r2SCAN+rVV10 predicts that Ge1 Si3 Te4 Y8 (R-3m) has an optical dielectric constant (real part, 633 nm) of 5.7 and an imaginary part of the relative permittivity at 633 nm of 11.